Simulation summary

compound; symmetry; case; functional; result
BeCd3S4 (beryllium cadmium sulfide); I-42m, tetragonal; -; HSE; volume per atom 22 A^3/atom
BaSr3Ni4Si4 (barium strontium nickel silicide); I4mm, tetragonal; under 1 GPa; HSEsol+SOC; near-Fermi-level density of states (DOS, window half-width ≈ 0.4 eV) 0.495 states/eV per atom